Calculated properties

r²SCAN run on AlNaTe₂ [I4/mcm] finished: λ (r2SCAN, 0.05 holes/atom) = 0.326, r2SCAN logarithmically averaged phonon energy ħω_log at a doping of 0.05 holes per atom = 9.4 meV, anisotropic T_c at a doping of 0.05 holes per atom (r2SCAN) = 0.1 K, superconducting T_c at 0.05 holes/atom (r2SCAN) = 0.0 K
r²SCAN run on BaP₂Sn₂ [R3̄m] finished: λ (r2SCAN, 0.05 holes/atom) = 0.142, r2SCAN logarithmically averaged phonon energy ħω_log at a doping of 0.05 holes per atom = 14.6 meV, anisotropic T_c at a doping of 0.05 holes per atom (r2SCAN) = 0.0 K, superconducting T_c at 0.05 holes/atom (r2SCAN) = 0.0 K